{"compound": "an N vacancy with added O near the interface of Si3N4 on the polar faces of GaN", "system": "1.4 Å into the GaN from interface 1, the Ga face, (0001), of GaN against Si3N4", "method": "TASK", "remark": "one site in one model; shallow levels aren't counted", "stable charge state for EF from EV to EC in GaN [e]": 1}